Computed values

Crystal  Symmetry  System  Theory  Result
BaSn3O4  P-62c  interstitial Li  the study of a defect (r2SCAN, against HSE06's band edges)  defect's formation energy in mid-gap, under the growth that favours it 1.85 eV; interstitial's formation energy in mid-gap, from its element -0.13 eV
Cd2SnSiAs4  #82  cobalt dopant on a silicon site  the study of a defect (r2SCAN+rVV10, against HSE06's band edges)  defect's formation energy in mid-gap, under the growth that favours it 1.98 eV
2H-SiC  #186  palladium interstitial defect  the study of a defect (r2SCAN, against HSE06's band edges)  defect's formation energy in mid-gap, under the growth that favours it 8.74 eV; interstitial's formation energy in mid-gap, from its element 8.02 eV
monoclinic AlNbO4  -  cobalt dopant on an aluminum site  the study of a defect (r2SCAN, against HSE06's band edges)  defect's formation energy in mid-gap, under the growth that favours it 0.43 eV
Bi2OSe2  P4/nmm  Ca on Bi's site  the study of a defect (r2SCAN+rVV10, against HSE06's band edges)  defect's formation energy in mid-gap, under the growth that favours it 0.08 eV
Ca3In2O6  Pmc21  Fe on In's site  the study of a defect (r2SCAN, against HSE06's band edges)  defect's formation energy in mid-gap, under the growth that favours it 0.51 eV
cubic Mg2Si  -  silver interstitial defect  the study of a defect (r2SCAN, against HSE06's band edges)  defect's formation energy in mid-gap, under the growth that favours it 0.96 eV; interstitial's formation energy in mid-gap, from its element 0.84 eV
BeZnSi2P4  #82  nitrogen interstitial defect  the study of a defect (r2SCAN, against HSE06's band edges)  defect's formation energy in mid-gap, under the growth that favours it 3.49 eV; interstitial's formation energy in mid-gap, from its element 1.60 eV